Computed values

PET-OMat-S+D3(BJ) (machine-learned potential) run on rhombohedral ordered Ga0.4Al0.6N (R3m) finished: shear modulus (Hill average) = 118.7 GPa, Young's modulus (Hill average) = 294.7 GPa, elastic constant C11 = 381.2 GPa, elastic constant C12 = 111.4 GPa, elastic constant C13 = 77.24 GPa, elastic constant C33 = 416.2 GPa
DFT (PBEsol) run on trigonal NaCaYF6 (sodium calcium yttrium fluoride) (P3) finished: bulk modulus = 85 GPa
MACE-MPA-0 (machine-learned potential) run on TiTaWPt (P4mm) finished: lowest optical phonon at the zone centre (negative if imaginary) = 88.84 cm⁻¹
SevenNet-0 (machine-learned potential) run on PdCu2 (P-3m1) finished: formation energy = -0.04 eV per atom
hybrid DFT (HSE06) run on rhombohedral ordered Mg0.75Hg0.25O (R-3m) finished: calculated band gap = 2.41 eV
DFT (PBEsol) run on hexagonal FrLaS2 (francium lanthanum sulfide) (P63/mmc) finished: static dielectric constant = 13.3
DFT (LDA) run on K2CaCdBiSb (I212121) (remark: doubtful) finished: hole mass (harmonic mean over directions) = 0.226 m_e
PET-OMat-S (machine-learned potential) run on orthorhombic TiVB4 (titanium vanadium boride) (Immm) finished: volume = 8.2 Å³ per atom